formula, space group, system, method, "net atomic charge of Mn from Bader analysis, site nearest the fault plane [e]", nearest-neighbor distance of Mn on the site nearest the fault plane [Å], "net atomic charge of Mn from Bader analysis, far from the fault [e]", dNN(Mn) far from the fault [Å], relaxation volume at a bulk-like site far from the fault plane [Å^3]
Au, Fm-3m, Mn on Au's site at the top of the slip by 1/6[11-2] on (111), r²SCAN, 1.11, 2.813, 1.11, 2.881, -1.8